compound; system; functional; remark; core-level Hf 4f7/2 binding-energy shift (relative to the substrate's own line) [eV]; initial-state part of the Hf 4f7/2 shift (relative to the substrate's own line) [eV]; final-state (screening) part of the Hf 4f7/2 shift (relative to the substrate's own line) [eV]
monoclinic HfO2(-111) hydroxylated to 2.3 bridged and 2.3 terminal OH groups/nm²; "Hf atom (in C4H13HfN2O; bonded to O and 2 N, and to 2 O of the surface) of the adsorbed product of the step O-Hf(NMe2)3* + H2O → O-Hf(NMe2)2(OH)* + HNMe2 (earlier: Hf(NMe2)4 binds at O-H and loses NMe2 as HNMe2), surface concentration Γ = 0.76 nm⁻²"; r2SCAN ΔSCF on r2SCAN+rVV10 geometries; "its lab check passed, but had no case like this; the product may have lower forms; less sure for a transition metal in a compound"; -0.39; -0.61; 0.22